Computed values

* hafnium zirconate [P2$_{1}$], $\mathrm{Si_{i}}$, alloy with an ordered atomic arrangement: HSE06 (remark: a lower state may be missing; the host's gap may be too narrow; the guest may have taken a host atom's site; this method missed its lab check) (2-/4-) defect level above the top of the valence band 5.06 eV, (2-/4-) defect level below the bottom of the conduction band 0.69 eV
* gas-phase dissociative ionization e⁻ + PtMe → Pt + CH3⁺ + 2 e⁻: ωB97M-V//ωB97X-D3(BJ) (remark: not checked against measurements; a ground state's spin is unsure) thermochemical threshold at 0 K 12.68 eV
* polar Pca2₁ phase of HfO$_{2}$ with 6.25 cat.% Gd and 6.25 cat.% Ta, fully relaxed (zero stress), one Hf$_{28}$Gd$_{2}$Ta$_{2}$O$_{64}$ SQS realization, single ferroelectric domain, Voigt axes 1 ∥ long lattice vector and 3 ∥ P counted from fluorite: HSE06 (remark: not checked against measurements) elastic stiffness coefficient c44 (Voigt notation) 95 GPa, elastic stiffness coefficient c55 (Voigt notation) 86 GPa, elastic stiffness coefficient c66 (Voigt notation) 129 GPa
* the reaction Ir(cyclo[CH2CH2CHCHCH2CHCHCH])* → Ir* + cyclo[CH2CH2CHCHCH2CHCHCH]* on Al/Ir-terminated IrAl(110): rev-vdW-DF2 (remark: this method missed its lab check) forward activation barrier from the adsorbed reactant 2.61 eV